Relaxed structures from a DFT study of these cases:
- H2O adsorbed on a full inhibitor layer of (dimethylamino)trimethylsilane (bound by SiMe3(NMe2) → SiC5H14N* + ½ H2; 2.0 per nm²) on bare Co(0001)
- the reaction C5H14NSi* + H2O → SiMe3(NMe2) + OH* at a full inhibitor layer of (dimethylamino)trimethylsilane (bound by SiMe3(NMe2) → SiC5H14N* + ½ H2; 2.0 per nm²) on bare Co(0001)

They can include metastable forms and reference structures, such as a clean host or a free molecule. Learned potentials proposed many of the starting structures, and made any amorphous part.

A slab (C15Co112H42N3Si3, net moment 200.5 μB), relaxed in r2SCAN+rVV10 with the first 56 atoms held:
175
Lattice="13.0347 0 0 -6.5174 11.2884 0 0 0 27.5" pbc="T T F"
Co 3.724 0.537 6
Co 10.242 0.537 6
Co -0.466 1.344 6
Co 6.052 1.344 6
Co 1.862 2.15 6
Co 8.38 2.15 6
Co 4.19 2.957 6
Co 10.707 2.957 6
Co 0 3.763 6
Co 6.517 3.763 6
Co 2.328 4.569 6
Co 8.845 4.569 6
Co -1.862 5.375 6
Co 4.655 5.375 6
Co 0.465 6.182 6
Co 6.983 6.182 6
Co -3.724 6.988 6
Co 2.793 6.988 6
Co -1.397 7.794 6
Co 5.121 7.794 6
Co 0.931 8.601 6
Co 7.448 8.601 6
Co -3.259 9.407 6
Co 3.259 9.407 6
Co -0.931 10.213 6
Co 5.586 10.213 6
Co -5.121 11.02 6
Co 1.397 11.02 6
Co 5.121 0.269 8.001
Co 11.638 0.269 8.001
Co 0.931 1.075 8.001
Co 7.448 1.075 8.001
Co 3.259 1.881 8.001
Co 9.776 1.881 8.001
Co -0.931 2.688 8.001
Co 5.586 2.688 8.001
Co 1.397 3.494 8.001
Co 7.914 3.494 8.001
Co 3.724 4.3 8.001
Co 10.242 4.3 8.001
Co -0.465 5.107 8.001
Co 6.052 5.107 8.001
Co 1.862 5.913 8.001
Co 8.38 5.913 8.001
Co -2.328 6.719 8.001
Co 4.19 6.719 8.001
Co 0 7.526 8.001
Co 6.517 7.526 8.001
Co -4.19 8.332 8.001
Co 2.328 8.332 8.001
Co -1.862 9.138 8.001
Co 4.655 9.138 8.001
Co 0.466 9.945 8.001
Co 6.983 9.945 8.001
Co -3.724 10.751 8.001
Co 2.793 10.751 8.001
Co 10.25 0.55 10.038
Co -0.456 1.348 10.027
Co 8.377 2.155 10.046
Co 6.526 3.767 10.041
Co 2.343 4.57 10.033
Co 6.993 6.185 10.035
Co -1.395 7.802 10.047
Co 0.953 8.608 10.048
Co 7.461 8.603 10.04
Co 1.413 11.022 10.037
Co 3.747 0.545 10.114
Co 6.035 1.327 10.096
Co 1.876 2.154 10.051
Co 4.19 2.96 10.058
Co 10.709 2.975 10.064
Co -0.003 3.791 10.09
Co 8.866 4.571 10.058
Co -1.842 5.378 10.11
Co 4.661 5.4 10.059
Co 0.445 6.163 10.082
Co -3.702 6.992 10.05
Co 2.796 6.995 10.066
Co 5.121 7.813 10.104
Co -3.252 9.431 10.06
Co 3.291 9.406 10.109
Co -0.93 10.248 10.091
Co 5.578 10.191 10.085
Co -5.105 11.023 10.051
Co 11.64 0.263 11.946
Co 0.909 1.079 11.943
Co 1.857 5.881 11.932
Co 8.368 5.913 11.941
Co 0.03 7.559 11.939
Co -4.169 8.349 11.946
Co 7.459 1.088 11.962
Co 3.252 1.901 12.028
Co 9.779 1.896 11.957
Co -0.923 2.663 11.957
Co 5.607 2.726 11.956
Co 1.412 3.493 11.954
Co 7.928 3.497 11.973
Co 3.738 4.315 11.957
Co 10.241 4.3 12.05
Co 6.053 5.116 11.96
Co -2.331 6.722 12.027
Co 4.192 6.732 12.041
Co 6.57 7.523 11.954
Co 2.347 8.329 12.03
Co -1.842 9.125 11.953
Co 0.479 9.958 11.965
Co 6.999 9.952 11.96
Co -3.726 10.763 12.039
Co 2.786 10.796 11.95
Co -0.44 5.091 12.247
Co 5.144 0.27 12.277
Co 4.695 9.144 12.259
C 3.546 0.69 13.761
C -1.984 5.468 13.782
C 3.625 8.031 13.77
H 3.089 1.646 14.088
H 5.306 2.582 14.126
H -2.655 4.66 14.127
H -2.438 6.409 14.143
H 3.959 7.034 14.12
H -0.227 7.375 14.105
H 2.572 8.148 14.1
H 2.841 10.464 14.136
H -3.669 11.186 14.09
H -0.798 1.87 14.341
N -0.62 5.303 14.324
H 7.372 7.365 14.258
H -2.305 8.571 14.3
N 4.459 9.109 14.331
N 4.878 0.519 14.369
H 1.937 3.666 14.638
C -0.053 6.563 14.828
H 0.634 9.626 14.762
C 3.66 10.239 14.835
C 5.422 1.789 14.88
H 10.73 2.576 14.934
H 6.111 6.29 14.87
H -5.884 10.53 14.882
H 4.281 11.131 14.913
H 1.025 6.457 14.962
H 6.488 1.686 15.088
C 6.702 7.178 15.107
C -1.246 2.437 15.166
C -2.563 9.056 15.247
H -3.626 9.299 15.2
Si -0.338 4.013 15.538
C 1.501 3.732 15.642
Si 5.684 8.66 15.564
Si -1.49 10.527 15.614
C 0.302 10.048 15.717
H 4.889 2.123 15.78
H -0.517 6.868 15.775
H 3.202 10.008 15.804
C 6.758 10.158 15.835
H 0.937 10.909 15.937
H 7.335 6.937 15.969
H 11.855 1.82 16.07
H -2.424 8.326 16.052
H 1.706 2.79 16.16
H 2.019 4.528 16.181
H 6.213 10.973 16.316
H 0.464 9.303 16.501
H -5.433 9.899 16.48
H 3.97 7.487 16.931
H 3.451 0.407 17.141
H -2.035 4.989 17.075
C 4.75 8.227 17.133
C -1.002 4.642 17.178
C -2.079 11.235 17.248
H -0.412 5.458 17.598
H 4.28 9.089 17.61
H 5.115 0.694 17.665
H -1.005 3.83 17.91
H 5.436 7.782 17.859
H -2.174 10.429 17.981

A slab (C15Co112H44N3OSi3, net moment 200.5 μB), relaxed in r2SCAN+rVV10 with the first 56 atoms held:
178
Lattice="13.0347 0 0 -6.5174 11.2884 0 0 0 27.5" pbc="T T F"
Co 3.724 0.537 6
Co 10.242 0.537 6
Co -0.466 1.344 6
Co 6.052 1.344 6
Co 1.862 2.15 6
Co 8.38 2.15 6
Co 4.19 2.957 6
Co 10.707 2.957 6
Co 0 3.763 6
Co 6.517 3.763 6
Co 2.328 4.569 6
Co 8.845 4.569 6
Co -1.862 5.375 6
Co 4.655 5.375 6
Co 0.465 6.182 6
Co 6.983 6.182 6
Co -3.724 6.988 6
Co 2.793 6.988 6
Co -1.397 7.794 6
Co 5.121 7.794 6
Co 0.931 8.601 6
Co 7.448 8.601 6
Co -3.259 9.407 6
Co 3.259 9.407 6
Co -0.931 10.213 6
Co 5.586 10.213 6
Co -5.121 11.02 6
Co 1.397 11.02 6
Co 5.121 0.269 8.001
Co 11.638 0.269 8.001
Co 0.931 1.075 8.001
Co 7.448 1.075 8.001
Co 3.259 1.881 8.001
Co 9.776 1.881 8.001
Co -0.931 2.688 8.001
Co 5.586 2.688 8.001
Co 1.397 3.494 8.001
Co 7.914 3.494 8.001
Co 3.724 4.3 8.001
Co 10.242 4.3 8.001
Co -0.465 5.107 8.001
Co 6.052 5.107 8.001
Co 1.862 5.913 8.001
Co 8.38 5.913 8.001
Co -2.328 6.719 8.001
Co 4.19 6.719 8.001
Co 0 7.526 8.001
Co 6.517 7.526 8.001
Co -4.19 8.332 8.001
Co 2.328 8.332 8.001
Co -1.862 9.138 8.001
Co 4.655 9.138 8.001
Co 0.466 9.945 8.001
Co 6.983 9.945 8.001
Co -3.724 10.751 8.001
Co 2.793 10.751 8.001
Co 10.249 0.55 10.038
Co -0.455 1.348 10.028
Co 8.376 2.155 10.046
Co 6.524 3.765 10.04
Co 2.341 4.57 10.033
Co 6.993 6.188 10.032
Co -3.701 6.993 10.047
Co -1.393 7.802 10.045
Co 0.953 8.606 10.049
Co 7.461 8.605 10.04
Co 1.413 11.021 10.038
Co 3.746 0.546 10.112
Co 6.034 1.327 10.098
Co 1.876 2.156 10.054
Co 4.19 2.959 10.057
Co 10.709 2.975 10.062
Co -0.002 3.791 10.093
Co 8.864 4.571 10.056
Co -1.841 5.378 10.109
Co 4.661 5.401 10.053
Co 0.445 6.161 10.086
Co 2.794 6.993 10.07
Co 5.121 7.814 10.103
Co -3.251 9.433 10.059
Co 3.29 9.404 10.113
Co -0.929 10.248 10.091
Co 5.578 10.191 10.085
Co -5.105 11.026 10.051
Co 11.641 0.266 11.945
Co 0.911 1.086 11.948
Co 3.74 4.315 11.948
Co 1.856 5.878 11.941
Co 8.365 5.917 11.938
Co 0.03 7.552 11.943
Co -4.168 8.351 11.94
Co 7.456 1.087 11.96
Co 3.257 1.902 12.03
Co 9.777 1.9 11.954
Co -0.923 2.666 11.957
Co 5.607 2.728 11.96
Co 1.416 3.495 11.962
Co 7.923 3.499 11.973
Co 10.232 4.305 12.042
Co 6.055 5.117 11.953
Co -2.327 6.724 12.024
Co 4.199 6.734 12.038
Co 6.569 7.526 11.956
Co 2.346 8.321 12.036
Co -1.841 9.122 11.951
Co 0.479 9.954 11.965
Co 7 9.956 11.957
Co -3.725 10.764 12.039
Co 2.786 10.796 11.952
Co 5.145 0.262 12.274
Co -0.446 5.08 12.261
Co 4.693 9.149 12.262
C 3.559 0.685 13.761
C -2.03 5.484 13.768
C 3.639 8.051 13.774
H 3.124 1.651 14.092
H 5.399 2.527 14.119
H 10.294 4.696 14.083
H -2.464 6.433 14.133
H -0.186 7.3 14.145
H 2.575 8.165 14.078
H 2.782 10.45 14.118
H -3.672 11.194 14.087
H 3.971 7.071 14.159
H 7.46 7.603 14.238
H -2.379 8.567 14.297
N 4.445 9.152 14.323
N 4.887 0.484 14.365
H 11.848 1.885 14.356
H 4.767 4.851 14.375
N -0.692 5.254 14.351
H 3.325 4.631 14.713
H 1.606 3.227 14.785
H 0.601 9.57 14.767
C 3.624 10.274 14.806
H 4.218 11.184 14.849
C 5.459 1.74 14.883
H 10.38 2.669 14.949
H 6.293 6.437 14.886
C -0.082 6.486 14.877
H -6.057 10.761 14.921
H 6.514 1.599 15.124
O 4.158 4.888 15.135
H 0.984 6.328 15.053
C 6.819 7.368 15.097
C 11.426 2.464 15.187
H -3.678 9.313 15.218
C -2.619 9.048 15.251
Si -0.587 3.959 15.593
Si 5.682 8.753 15.569
Si -1.514 10.495 15.619
C 0.268 9.979 15.727
H 4.91 2.11 15.756
C 1.196 3.465 15.774
H -0.566 6.816 15.804
H 3.191 10.059 15.791
C 6.645 10.323 15.87
H 7.48 7.184 15.953
H -2.486 8.308 16.048
H 0.916 10.822 15.973
H 11.448 1.83 16.08
H 1.817 4.229 16.244
H 1.269 2.559 16.384
H 6.061 11.075 16.403
H 0.408 9.214 16.497
H -5.505 10.105 16.475
H 4.152 7.32 16.867
H -2.235 5.13 17.043
H 3.454 0.431 17.125
C 4.758 8.2 17.1
C -1.255 4.67 17.195
C -2.094 11.227 17.244
H 4.112 8.966 17.532
H -0.596 5.415 17.644
H 5.119 0.668 17.662
H -1.384 3.866 17.924
H 5.475 7.901 17.87
H -2.221 10.429 17.98

A slab (C15Co112H44N3OSi3, net moment 200.5 μB), relaxed in r2SCAN+rVV10 with the first 56 atoms held:
178
Lattice="13.0347 0 0 -6.5174 11.2884 0 0 0 27.5" pbc="T T F"
Co 3.724 0.537 6
Co 10.242 0.537 6
Co -0.466 1.344 6
Co 6.052 1.344 6
Co 1.862 2.15 6
Co 8.38 2.15 6
Co 4.19 2.957 6
Co 10.707 2.957 6
Co 0 3.763 6
Co 6.517 3.763 6
Co 2.328 4.569 6
Co 8.845 4.569 6
Co -1.862 5.375 6
Co 4.655 5.375 6
Co 0.465 6.182 6
Co 6.983 6.182 6
Co -3.724 6.988 6
Co 2.793 6.988 6
Co -1.397 7.794 6
Co 5.121 7.794 6
Co 0.931 8.601 6
Co 7.448 8.601 6
Co -3.259 9.407 6
Co 3.259 9.407 6
Co -0.931 10.213 6
Co 5.586 10.213 6
Co -5.121 11.02 6
Co 1.397 11.02 6
Co 5.121 0.269 8.001
Co 11.638 0.269 8.001
Co 0.931 1.075 8.001
Co 7.448 1.075 8.001
Co 3.259 1.881 8.001
Co 9.776 1.881 8.001
Co -0.931 2.688 8.001
Co 5.586 2.688 8.001
Co 1.397 3.494 8.001
Co 7.914 3.494 8.001
Co 3.724 4.3 8.001
Co 10.242 4.3 8.001
Co -0.465 5.107 8.001
Co 6.052 5.107 8.001
Co 1.862 5.913 8.001
Co 8.38 5.913 8.001
Co -2.328 6.719 8.001
Co 4.19 6.719 8.001
Co 0 7.526 8.001
Co 6.517 7.526 8.001
Co -4.19 8.332 8.001
Co 2.328 8.332 8.001
Co -1.862 9.138 8.001
Co 4.655 9.138 8.001
Co 0.466 9.945 8.001
Co 6.983 9.945 8.001
Co -3.724 10.751 8.001
Co 2.793 10.751 8.001
Co 10.249 0.55 10.038
Co -0.454 1.349 10.028
Co 8.376 2.155 10.046
Co 6.524 3.765 10.04
Co 2.341 4.571 10.033
Co 6.992 6.188 10.032
Co -3.701 6.992 10.047
Co -1.394 7.802 10.046
Co 0.954 8.606 10.049
Co 7.46 8.604 10.039
Co 1.413 11.021 10.038
Co 3.746 0.547 10.114
Co 6.033 1.328 10.098
Co 1.876 2.155 10.054
Co 4.19 2.959 10.06
Co 10.709 2.975 10.062
Co -0.002 3.791 10.092
Co 8.864 4.571 10.057
Co -1.84 5.378 10.11
Co 4.66 5.4 10.055
Co 0.445 6.161 10.085
Co 2.795 6.993 10.07
Co 5.121 7.813 10.104
Co -3.251 9.434 10.059
Co 3.291 9.405 10.112
Co -0.929 10.249 10.091
Co 5.578 10.191 10.084
Co -5.105 11.026 10.051
Co 11.642 0.266 11.945
Co 0.91 1.084 11.948
Co 1.857 5.88 11.939
Co 8.365 5.915 11.938
Co 0.03 7.554 11.942
Co -4.168 8.351 11.939
Co 7.456 1.087 11.96
Co 3.256 1.904 12.035
Co 9.778 1.899 11.954
Co -0.924 2.664 11.958
Co 5.607 2.728 11.961
Co 1.414 3.494 11.96
Co 7.924 3.498 11.973
Co 3.738 4.316 11.952
Co 10.233 4.303 12.043
Co 6.054 5.116 11.954
Co -2.33 6.725 12.024
Co 4.198 6.733 12.041
Co 6.569 7.524 11.955
Co 2.348 8.324 12.035
Co -1.841 9.123 11.951
Co 0.48 9.955 11.965
Co 7.001 9.955 11.957
Co -3.725 10.764 12.04
Co 2.787 10.796 11.952
Co 5.145 0.263 12.275
Co -0.447 5.085 12.256
Co 4.696 9.145 12.262
C 3.557 0.68 13.765
C -2.019 5.485 13.769
C 3.639 8.053 13.776
H 3.112 1.639 14.101
H 5.384 2.535 14.123
H 10.319 4.691 14.098
H -2.458 6.434 14.128
H -0.223 7.338 14.13
H 2.577 8.179 14.08
H 2.803 10.452 14.129
H -3.668 11.181 14.088
H 3.961 7.07 14.161
H -1.027 1.888 14.344
H 4.745 4.905 14.293
N -0.671 5.28 14.34
H 7.517 7.668 14.253
H -2.431 8.593 14.299
N 4.458 9.145 14.324
N 4.888 0.487 14.368
H 1.726 3.472 14.746
H 0.61 9.567 14.737
H 6.368 6.444 14.825
C 3.654 10.28 14.805
H 4.256 11.186 14.823
C 5.454 1.745 14.883
H 10.512 2.622 14.933
C -0.075 6.523 14.854
H 1 6.39 14.996
H -6.074 10.763 15.008
H 6.511 1.613 15.119
H 3.539 4.476 15.092
C 6.862 7.38 15.084
C 11.564 2.454 15.173
O 4.38 4.937 15.199
C -2.618 9.059 15.273
H -3.674 9.335 15.297
Si -0.516 3.991 15.578
Si 5.683 8.721 15.577
Si -1.494 10.497 15.618
C 1.298 3.602 15.748
C 0.29 9.982 15.698
H 4.911 2.108 15.763
H -0.538 6.838 15.797
H 3.237 10.086 15.801
C 6.617 10.296 15.939
H 0.937 10.831 15.925
H 7.504 7.18 15.95
H -2.456 8.304 16.049
H 11.607 1.821 16.067
H 1.44 2.667 16.297
H 1.839 4.389 16.279
H 0.447 9.227 16.473
H 6.015 11.025 16.484
H -5.54 10.07 16.552
H 4.204 7.193 16.815
H -2.209 5.084 17.034
C 4.742 8.109 17.073
H 3.501 0.422 17.163
C -1.208 4.668 17.185
C -2.04 11.226 17.257
H 4.033 8.832 17.481
H -0.583 5.442 17.632
H 5.178 0.671 17.659
H -1.3 3.859 17.914
H 5.447 7.855 17.869
H -2.144 10.426 17.995

A slab (C15Co112H42N3Si3, net moment 200.5 μB), relaxed in r2SCAN+rVV10 with the first 56 atoms held:
175
Lattice="13.0347 0 0 -6.5174 11.2884 0 0 0 27.5" pbc="T T F"
Co 3.724 0.537 6
Co 10.242 0.537 6
Co -0.466 1.344 6
Co 6.052 1.344 6
Co 1.862 2.15 6
Co 8.38 2.15 6
Co 4.19 2.957 6
Co 10.707 2.957 6
Co 0 3.763 6
Co 6.517 3.763 6
Co 2.328 4.569 6
Co 8.845 4.569 6
Co -1.862 5.375 6
Co 4.655 5.375 6
Co 0.465 6.182 6
Co 6.983 6.182 6
Co -3.724 6.988 6
Co 2.793 6.988 6
Co -1.397 7.794 6
Co 5.121 7.794 6
Co 0.931 8.601 6
Co 7.448 8.601 6
Co -3.259 9.407 6
Co 3.259 9.407 6
Co -0.931 10.213 6
Co 5.586 10.213 6
Co -5.121 11.02 6
Co 1.397 11.02 6
Co 5.121 0.269 8.001
Co 11.638 0.269 8.001
Co 0.931 1.075 8.001
Co 7.448 1.075 8.001
Co 3.259 1.881 8.001
Co 9.776 1.881 8.001
Co -0.931 2.688 8.001
Co 5.586 2.688 8.001
Co 1.397 3.494 8.001
Co 7.914 3.494 8.001
Co 3.724 4.3 8.001
Co 10.242 4.3 8.001
Co -0.465 5.107 8.001
Co 6.052 5.107 8.001
Co 1.862 5.913 8.001
Co 8.38 5.913 8.001
Co -2.328 6.719 8.001
Co 4.19 6.719 8.001
Co 0 7.526 8.001
Co 6.517 7.526 8.001
Co -4.19 8.332 8.001
Co 2.328 8.332 8.001
Co -1.862 9.138 8.001
Co 4.655 9.138 8.001
Co 0.466 9.945 8.001
Co 6.983 9.945 8.001
Co -3.724 10.751 8.001
Co 2.793 10.751 8.001
Co 10.25 0.549 10.039
Co -0.456 1.348 10.027
Co 1.875 2.154 10.049
Co 8.377 2.155 10.047
Co 6.526 3.766 10.041
Co 2.343 4.57 10.032
Co 6.993 6.185 10.035
Co -1.396 7.802 10.047
Co 0.952 8.608 10.047
Co 7.461 8.603 10.041
Co -5.106 11.024 10.05
Co 1.413 11.022 10.038
Co 3.746 0.546 10.113
Co 6.035 1.327 10.098
Co 4.19 2.96 10.058
Co 10.709 2.974 10.065
Co -0.004 3.791 10.089
Co 8.866 4.571 10.059
Co -1.842 5.378 10.11
Co 4.661 5.399 10.058
Co 0.445 6.163 10.081
Co -3.702 6.992 10.05
Co 2.795 6.995 10.066
Co 5.12 7.812 10.104
Co -3.253 9.432 10.061
Co 3.291 9.406 10.11
Co -0.931 10.249 10.091
Co 5.578 10.19 10.086
Co 11.64 0.263 11.946
Co 0.909 1.08 11.941
Co 1.858 5.88 11.929
Co 8.369 5.913 11.942
Co 0.03 7.559 11.937
Co -4.169 8.348 11.946
Co 7.459 1.087 11.963
Co 3.251 1.903 12.027
Co 9.778 1.896 11.958
Co -0.922 2.663 11.957
Co 5.607 2.726 11.957
Co 1.412 3.492 11.953
Co 7.929 3.498 11.974
Co 3.739 4.315 11.956
Co 6.054 5.116 11.959
Co -2.329 6.722 12.028
Co 4.19 6.731 12.041
Co 6.569 7.523 11.955
Co 2.345 8.329 12.031
Co -1.842 9.127 11.953
Co 0.479 9.959 11.964
Co 7.002 9.952 11.96
Co -3.726 10.765 12.04
Co 2.787 10.795 11.951
Co 10.242 4.3 12.05
Co -0.439 5.091 12.245
Co 5.143 0.271 12.277
Co 4.695 9.142 12.258
C 3.525 0.699 13.762
C -1.971 5.47 13.787
C 3.614 8.022 13.766
H 3.067 1.655 14.091
H 5.277 2.595 14.133
H -2.639 4.66 14.133
H -2.426 6.41 14.147
H 3.939 7.022 14.117
H -0.205 7.379 14.097
H 2.56 8.146 14.093
H 2.848 10.462 14.14
H -3.689 11.195 14.093
N -0.605 5.309 14.325
H 7.365 7.342 14.264
H -2.286 8.57 14.285
N 4.453 9.093 14.333
N 4.859 0.529 14.367
H -0.72 1.869 14.355
H 1.977 3.718 14.667
C -0.04 6.571 14.826
H 0.632 9.667 14.754
C 3.663 10.228 14.839
C 5.402 1.798 14.881
H 10.788 2.562 14.912
H 6.102 6.259 14.856
H -5.912 10.496 14.903
H 4.292 11.114 14.922
H 1.037 6.464 14.969
H 6.469 1.698 15.08
C 6.689 7.146 15.106
C -1.192 2.436 15.167
C -2.565 9.055 15.227
H -3.629 9.288 15.16
Si -0.314 4.026 15.545
Si 5.666 8.622 15.569
Si -1.506 10.534 15.606
C 1.53 3.782 15.666
C 0.289 10.07 15.713
H 4.874 2.126 15.787
H -0.51 6.883 15.767
H 3.201 9.999 15.808
C 6.742 10.116 15.858
H 7.316 6.898 15.97
H -2.433 8.327 16.035
H 0.917 10.932 15.952
H 11.897 1.824 16.075
H 1.75 2.85 16.195
H 2.026 4.593 16.204
H 6.204 10.925 16.354
H 0.449 9.314 16.487
H -5.44 9.85 16.488
H 3.925 7.434 16.876
H 3.42 0.401 17.127
H -2.05 4.949 17.066
C 4.705 8.163 17.115
C -1.005 4.645 17.177
C -2.112 11.227 17.241
H -0.451 5.488 17.594
H 4.23 9.017 17.6
H 5.078 0.682 17.673
H 5.373 7.698 17.845
H -0.979 3.84 17.916
H -2.216 10.415 17.965

A slab (C15Co112H42N3Si3, net moment 200.5 μB), relaxed in r2SCAN+rVV10 with the first 56 atoms held:
175
Lattice="13.0347 0 0 -6.5174 11.2884 0 0 0 27.5" pbc="T T F"
Co 3.724 0.537 6
Co 10.242 0.537 6
Co -0.466 1.344 6
Co 6.052 1.344 6
Co 1.862 2.15 6
Co 8.38 2.15 6
Co 4.19 2.957 6
Co 10.707 2.957 6
Co 0 3.763 6
Co 6.517 3.763 6
Co 2.328 4.569 6
Co 8.845 4.569 6
Co -1.862 5.375 6
Co 4.655 5.375 6
Co 0.465 6.182 6
Co 6.983 6.182 6
Co -3.724 6.988 6
Co 2.793 6.988 6
Co -1.397 7.794 6
Co 5.121 7.794 6
Co 0.931 8.601 6
Co 7.448 8.601 6
Co -3.259 9.407 6
Co 3.259 9.407 6
Co -0.931 10.213 6
Co 5.586 10.213 6
Co -5.121 11.02 6
Co 1.397 11.02 6
Co 5.121 0.269 8.001
Co 11.638 0.269 8.001
Co 0.931 1.075 8.001
Co 7.448 1.075 8.001
Co 3.259 1.881 8.001
Co 9.776 1.881 8.001
Co -0.931 2.688 8.001
Co 5.586 2.688 8.001
Co 1.397 3.494 8.001
Co 7.914 3.494 8.001
Co 3.724 4.3 8.001
Co 10.242 4.3 8.001
Co -0.465 5.107 8.001
Co 6.052 5.107 8.001
Co 1.862 5.913 8.001
Co 8.38 5.913 8.001
Co -2.328 6.719 8.001
Co 4.19 6.719 8.001
Co 0 7.526 8.001
Co 6.517 7.526 8.001
Co -4.19 8.332 8.001
Co 2.328 8.332 8.001
Co -1.862 9.138 8.001
Co 4.655 9.138 8.001
Co 0.466 9.945 8.001
Co 6.983 9.945 8.001
Co -3.724 10.751 8.001
Co 2.793 10.751 8.001
Co 10.25 0.55 10.038
Co -0.455 1.349 10.027
Co 8.377 2.155 10.047
Co 6.526 3.767 10.041
Co 2.343 4.571 10.034
Co 6.993 6.186 10.035
Co -3.701 6.993 10.049
Co -1.395 7.802 10.047
Co 0.954 8.608 10.048
Co 7.461 8.604 10.04
Co -5.105 11.024 10.05
Co 1.413 11.022 10.038
Co 3.746 0.546 10.112
Co 6.035 1.328 10.097
Co 1.876 2.155 10.051
Co 4.19 2.961 10.058
Co 10.71 2.975 10.064
Co -0.003 3.792 10.09
Co 8.866 4.571 10.058
Co -1.842 5.378 10.11
Co 4.662 5.4 10.06
Co 0.446 6.164 10.083
Co 2.796 6.994 10.067
Co 5.121 7.814 10.104
Co -3.251 9.432 10.06
Co 3.292 9.406 10.109
Co -0.93 10.249 10.091
Co 5.579 10.191 10.085
Co 11.64 0.265 11.945
Co 0.91 1.08 11.943
Co 1.857 5.881 11.934
Co 8.369 5.914 11.94
Co 0.031 7.559 11.94
Co -4.168 8.35 11.944
Co 7.458 1.088 11.962
Co 3.253 1.903 12.027
Co 9.779 1.897 11.957
Co -0.922 2.663 11.958
Co 5.608 2.728 11.956
Co 1.412 3.493 11.955
Co 7.929 3.498 11.974
Co 3.739 4.317 11.957
Co 10.241 4.3 12.049
Co 6.054 5.117 11.962
Co -2.33 6.722 12.027
Co 4.193 6.733 12.042
Co 6.571 7.524 11.954
Co 2.35 8.329 12.03
Co -1.841 9.125 11.953
Co 0.48 9.958 11.966
Co 7.001 9.953 11.959
Co -3.725 10.763 12.038
Co 2.787 10.797 11.951
Co -0.44 5.091 12.246
Co 5.145 0.27 12.275
Co 4.696 9.146 12.26
C 3.543 0.691 13.76
C -1.988 5.469 13.782
C 3.631 8.032 13.774
H 3.091 1.648 14.089
H 5.308 2.577 14.13
H -2.658 4.658 14.124
H -2.444 6.407 14.147
H 3.967 7.037 14.127
H -0.239 7.376 14.109
H 2.578 8.148 14.103
H 2.836 10.461 14.137
H -3.674 11.189 14.09
H 7.381 7.379 14.248
H -0.833 1.872 14.343
N -0.623 5.303 14.323
H -2.315 8.561 14.291
N 4.461 9.115 14.332
N 4.877 0.514 14.365
H 1.921 3.631 14.629
H 0.629 9.618 14.75
C -0.059 6.563 14.829
C 3.656 10.24 14.836
H -5.863 10.535 14.841
C 5.424 1.781 14.881
H 10.706 2.59 14.95
H 6.127 6.307 14.881
H 4.272 11.135 14.917
H 1.02 6.461 14.959
H 6.49 1.674 15.086
C 6.718 7.198 15.104
C -1.269 2.443 15.172
C -2.573 9.05 15.237
H -3.635 9.294 15.187
Si -0.346 4.011 15.537
C 1.49 3.712 15.635
Si 5.701 8.682 15.556
Si -1.495 10.518 15.605
C 0.296 10.035 15.707
H 4.894 2.113 15.783
H -0.521 6.864 15.778
H 3.2 10.005 15.806
C 6.775 10.185 15.801
H 0.933 10.893 15.933
H 7.361 6.967 15.962
H -2.437 8.321 16.043
H 11.835 1.826 16.075
H 1.688 2.775 16.163
H 2.019 4.51 16.162
H 6.23 11.011 16.262
H 0.455 9.284 16.487
H -5.418 9.94 16.455
H 3.997 7.537 16.968
H 3.448 0.396 17.135
H -2.025 5.003 17.085
C 4.788 8.271 17.144
C -0.995 4.646 17.182
C -2.083 11.221 17.242
H -0.394 5.456 17.6
H 4.337 9.144 17.619
H 5.112 0.677 17.662
H -1.001 3.833 17.912
H 5.485 7.83 17.862
H -2.181 10.413 17.971
